Computed values

* the gas-phase dissociative electron attachment e⁻ + AlMe(SiH3) → AlMe + SiH3⁻: ωB97M-V//ωB97X-D3(BJ) (remark: not checked against measurements) thermodynamic threshold energy at 0 K -0.13 eV
* (01$\bar{1}$2) face of α-AlF$_3$ after addition of one AlF$_3$ formula unit, ligand transfer F* + NbCl5 → Cl* + NbFCl4, which hands Cl to the added Al atom (originally bonded to 5 F), 1.92 nm² cell: r2SCAN+rVV10 (remark: this method missed its lab check on barriers; a higher saddle may lie on the way; a lower path may exist; the barrier may be largely the molecule's release from another site) E$_a$ from the adsorbed state 1.60 eV, transition-state energy vs. reactants at infinite separation -0.21 eV, reverse barrier height referenced to the adsorbed products 1.33 eV, effective barrier including desorption, defined as the largest rise from any state to a later state 1.88 eV
* (43$\bar{7}$3) twin in WC-type TaN: r²SCAN largest interstitial void radius, measured to the nearest nucleus 2.07 angstrom
* beta-Si$_3$N$_4$ (space group #176), bismuth atom occupying a silicon lattice site, in its lowest form at each charge: DD-r2SCAN (remark: the supercell may bias an open shell's anisotropy; not checked against measurements) lowest principal value of the defect elastic dipole, q = -2, Fermi energy at the valence-band maximum (expansion positive) 9.8 eV, intermediate principal value of the elastic dipole tensor (positive = expansive) for charge state -2, Fermi level at the VBM 12.0 eV, largest principal value of the elastic dipole tensor in charge state -2 with the Fermi level at the VBM (positive for lattice expansion) 35.5 eV
* gaseous RuO2(OHCH2O)(OH): ωB97X-D3(BJ) electric dipole magnitude 3.12 D
* one magnesium atom on free-standing graphene with a six-atom hole (one ring) whose 6 rim atoms are replaced by oxygen: rev-vdW-DF2 on r2SCAN+rVV10 geometries (remark: the same calculation in r2SCAN+rVV10 missed its lab check) adsorption energy at the most stable site, relative to the isolated atom (positive = bound) 0.19 eV, energy at the top of the pass-through barrier, relative to the atom far from the sheet 0.12 eV, relative energy of the deepest site (zero: adatom on pristine sheet) -0.03 eV, energy of the penetration transition state referenced to the adatom on the pristine sheet 0.27 eV
* La-doped wurtzite GaN with La on 25% of cation sites, stress-free, one quasi-random Ga36La12N48 cell: PBEsol (remark: not checked against measurements) longitudinal wave velocity along the c axis at constant electric displacement 6.15 km s⁻¹
* the reaction CH3NHC* → CH3NC* + H* on Mo(110): harmonic transition-state theory on optB88-vdW//rev-vdW-DF2 (remark: the same calculation in rev-vdW-DF2 missed its lab check on barriers) log₁₀ of the forward rate constant k$_f$ (s⁻¹) at 200 °C 3.6, log₁₀ of the forward rate constant k$_f$ (s⁻¹) at 300 °C 5.3, log₁₀ of the forward rate constant k$_f$ (s⁻¹) at 400 °C 6.5, log10(k$_{rev}$/s⁻¹) at 300 °C, per site at unit coverages -2.0
* the gas-phase dissociation SiCl3(OSiMe3)⁺ → SiCl2(OSiMe3)⁺ + Cl: ωB97M-V//ωB97X-D3(BJ) (remark: not checked against measurements) dissociation energy at 0 K 2.15 eV
* gas-phase dissociative ionization e⁻ + AlMe(AsH3) → AlMe + AsH3⁺ + 2 e⁻: ωB97M-V//ωB97X-D3(BJ) (remark: not checked against measurements) thermodynamic threshold energy at 0 K 9.78 eV
* (101)-oriented α-cristobalite SiO$_2$ with 4.9 single surface silanol groups per square nanometer, etch step (*O)3SiF + PF5(g) → (*O)2SiF2 + *OPF4 (PF5 breaking the Si-O back bond), 1.63 nm² cell: r2SCAN+rVV10 Si-F distance at the transition state (a bond that the reaction forms) 1.78 Å, O-P distance at the transition state (a bond that the reaction forms) 1.79 Å, scissile F–P bond length in the transition structure 1.83 angstrom, scissile Si–O bond length in the transition structure 1.91 angstrom
* isolated neutral Cd–Lu atom pair, lowest electronic state found, relative to the separate atoms: scalar-relativistic ωB97M-V (remark: not checked against measurements) interaction potential at an internuclear distance of 2.6 Å 0.278 eV, interaction potential at an internuclear distance of 2.8 Å -0.081 eV